Computed values

At the PBE level, hexagonal LiZr5Sn3 [P6_3/mcm] shows an average volume per atom of 21.6 Å³/atom.

At the r2SCAN level, Y2NiAs2 [P63/mmc] shows a theoretical band gap of 0.00 eV.

At the r2SCAN level, orthorhombic CsRbScF5 [Pmmm] shows an average volume per atom of 21.6 Å³/atom.

According to r2SCAN, Mn4NiRh2Pd [P4/mmm] has a site magnetic moment (max.) of 3.90 μ_B, a net magnetization of 1.92 T, an abs((N_↑ − N_↓)/(N_↑ + N_↓)) at EF of 37 % and an E(lowest non-FM order) − E(FM) of 65 meV per magnetic atom.

At the r2SCAN+U level, rhombohedral ScCrO3 [R3c] shows a formation enthalpy of -3.13 eV atom⁻¹.

At the RPBE against the same structure level, tetragonal Zr2N2Te [I4/mmm] (compare: structure) shows a ΔE (RPBE) relative to the lower-lying structure in the trial report of 66 meV atom⁻¹.

According to r2SCAN+D4, triclinic PBr2Cl [P-1] has a formation enthalpy of -0.55 eV atom⁻¹.

According to r2SCAN, monoclinic CsO3 [P2_1/c] has a formation enthalpy of -0.68 eV atom⁻¹.

At the PBE level, hexagonal Os5ZnB4 [P-6m2] shows an average volume per atom of 11.3 Å³/atom.

According to r2SCAN, orthorhombic LiBePO4 [Pna2_1] has a formation enthalpy of -2.67 eV atom⁻¹.

At the r2SCAN level, TiCrB [P-62m] (no spin) shows a modulus of rigidity of 106 GPa and an E of 277 GPa.

According to r2SCAN, YPtAs [P-62m] has a mass per unit volume of 10.27 g/cc, a decomposition energy ΔEd (compound minus competing phases) of 110 meV atom⁻¹, a cohesion energy of 5.49 eV atom⁻¹ and an electronic density of states at the Fermi level N(EF) of 0.07 per eV per atom.

At the r2SCAN level, orthorhombic Pt3B [Imma] shows a modulus of rigidity of 37 GPa and an E of 103 GPa.

At the r2SCAN level, YCrS3 [Pnma] (remark: the magnetic order is undecided) shows a net spin moment of 0.60 Bohr magnetons per atom.

At the r2SCAN+D3 level, monoclinic TeSe2 [P2] shows an average volume per atom of 30.7 Å³/atom.

At the r2SCAN level, orthorhombic BaSrI3 [Cmc2_1] shows a mass per unit volume of 4.58 g/cc, a decomposition energy ΔEd (compound minus competing phases) of 33 meV atom⁻¹ and a cohesion energy of 3.33 eV atom⁻¹.